{"compound": "LaNiSn2", "space_group": "Cmcm", "system": "(010) surface", "method": "r2SCAN", "remark": "on (010), next to La and Sn", "dissociative chemisorption energy of H2 with fragments on neighbouring sites at the r²SCAN level [eV]": -0.05}
{"compound": "Cd(NO3)(OH)·H2O", "space_group": "Pbca", "method": "HSE06", "calculated E_g (direct) [eV]": 5.21}